| compound | case | method | remark | core-level C 1s binding energy (from the vacuum level of the adsorbate-free surface, calibrated to one measured line) [eV] |
|---|---|---|---|---|
| α-cristobalite SiO2(101) slab with single (Q3) silanols at a coverage of 4.9 nm⁻² | C atom (in C3H7Cl3MoO; bonded to 3 H and C; one of 2 alike) of the adsorbed product of the step O-MoCl4* + iPrOH → O-MoCl3(OiPr)* + HCl (earlier: MoCl5 binds at O-H and loses Cl as HCl), adsorbate coverage of 0.61 per nm² | r²SCAN ΔSCF on r²SCAN+rVV10 geometries | its lab check passed, but had no case like this; the product may have lower forms | 290.45 |